DFT results

Formula, Space group, Method, Volume [Å³ per atom]
CuSe2Cl, P21/c, PET-OMat-S+D3(BJ) (machine-learned potential), 22.6
Ag4Al3GaTe8, P1, r2SCAN meta-GGA, 30.1
AlIn2N2P, Imm2, r2SCAN meta-GGA, 16.6
HfIrCoIn, "Imm2, No. 44", r2SCAN meta-GGA, 16.3